Calculated properties

At the r2SCAN-D4 on a saddle from the learned potential OrbMol-v2 level, the gas-phase reaction RuH<sub>2</sub>Cl<sub>2</sub> + H<sub>2</sub> → RuH<sub>3</sub>Cl + HCl (remark: not checked against measurements; DFT didn't confirm this saddle) shows a transition-state electronic energy relative to the separated reactants, triplet path of 181.9 kJ/mol.
At the ωB97M-V/SMD//B3LYP-D4 with 12 explicit outer waters level, the aqueous equilibrium [Co(C3H4N2)(H2O)5]³⁺ + C3H4N2 ⇌ [Co(C3H4N2)2(H2O)4]³⁺ + H2O (ligand, in any protonation state: pyrazole) (remark: this method missed its lab check; the method's mean absolute error on like measurements is 2.5 log units) shows a log10 of the complex formation constant at 25 °C of 6.4 and a standard Gibbs free energy change for the reaction at 25 °C of -36.7 kJ/mol.
According to r2SCAN+rVV10, diamond(100)-(2×1), with one H on each dimer atom, after replacing 4.0 H per nm² by Cl (1.01 nm² cell) has an initial-state mean Bader charge of the surface carbon atoms that go on to bond 1 added Cl of 0.01 e, a mean atoms-in-molecules (AIM) Bader charge after the modification for surface C having 1 added Cl in its coordination shell of 0.10 e, a ⟨d(C–C)⟩ of the intact back bonds before modification for surface C bonded to 1 of the added Cl atoms of 1.566 angstrom and a d<sub>bb</sub>(C–C), mean over intact back bonds, after modification, surface C bonded to 1 added Cl of 1.563 angstrom.
At the DD-PBE0 on HSE06 geometries level, Ta on Hf's site next to Y on Hf's site in HfZrO4 (Pc) (polar orthorhombic phase, Hf and Zr in alternate (001) planes, charge +1, spin 1/2, about C1 symmetry, nucleus: Ta with 7 O at 1.93 to 2.20 Å, part of the defect, 4.32 Å from the atom with the most spin) (remark: transition-metal guests' couplings missed their lab check; a lower, rearranged state exists; the isotropic part lacks core polarization) shows an A<sub>dip</sub>(¹⁸¹Ta) (A∥ = A<sub>iso</sub> + 2A_dip) of 0.38 MHz.
According to PBEsol on HSE06 geometries, the point defect Nb<sub>Al</sub> in alpha-alumina (R-3c, no. 167) (charge +1, spin 1/2, about C1 symmetry, nucleus: Al with 6 O at 1.82 to 2.01 Å, 2.87 Å from the atom with the most spin) (remark: the isotropic part lacks core polarization) has an a<sub>iso</sub>(²⁷Al) of 19.5 MHz and a b(²⁷Al) = (A<sub>∥</sub> − A<sub>iso</sub>)/2 of 0.81 MHz.
According to r2SCAN ΔSCF on r2SCAN+rVV10 geometries, a surface Zr atom (bonded to 6 O, and to F of the adsorbate; 1.5 Å below the adsorbate-free surface's top heavy atom; one of 2 alike) beside intact adsorbed WF6 on ZrO<sub>2</sub>(-111) (monoclinic, hydroxylated, bridging OH at 4.5 nm⁻²) (coverage 0.75 per nm²) (remark: its lab check passed, but had no case like this; its calibration, in a metal, may not carry over; a bond of the surface opens; less sure for a transition metal in a compound) has a Zr 3d5/2 binding energy (referenced to the vacuum level of the adsorbate-free surface, calibrated to one measured line) of 186.31 eV.
According to DFT (PBEsol), the band of the C-H stretch of CH bonded to two C and Ru (4 modes per cell) at the reacting site after the step N-H* + Ru(EtCp)(dmpd) → N-Ru(EtCp)* + Hdmpd (dmpd = 2,4-dimethylpentadienyl) on β-Si3N4(0001) with 6.0 NH2 and 6.0 NH per nm² (1.5 nm² cell) (remark: such values missed their lab check in r2SCAN+rVV10; the product may have lower forms) has a harmonic freq. (intensity-weighted avg.) of 3122 1/cm.
According to PW6B95-D3(BJ)//ωB97X-D3(BJ), the gas-phase ligand exchange HfH3I + AlH3 → HfH4 + AlH2I (remark: not checked against measurements) has a ΔH of reaction at 298 K of 53.6 kJ/mol.